DFT results

1. monoclinic K2Cd2OSe2 (C2/m): r2SCAN meta-GGA ΔH_f -1.2 eV atom⁻¹
2. NbZrTa2Si2 (Fmm2): HSE06 hybrid DFT ΔH_f -0.7 eV atom⁻¹
3. tetragonal MoCuAl (P4/nmm): MACE-MPA-0 (machine-learned potential) ΔH_f -0.2 eV atom⁻¹
4. monoclinic Ba4Zn2Bi3P (Cm): r2SCAN meta-GGA ΔH_f -1.0 eV atom⁻¹
5. tetragonal Sc3TiIr4 (P4/mmm): r2SCAN meta-GGA ΔH_f -1.1 eV atom⁻¹
6. hexagonal BaPtSb (P-6m2): rSCAN (remark: doubtful: it includes the strain energy of another functional's geometry) ΔH_f -1.1 eV atom⁻¹
7. monoclinic La3Y2LuSb3Bi3 (Cm): HSE06 hybrid DFT ΔH_f -1.3 eV atom⁻¹
8. hexagonal Ca2AgCuP2 (P-6m2): DFT (PBEsol) ΔH_f -0.8 eV atom⁻¹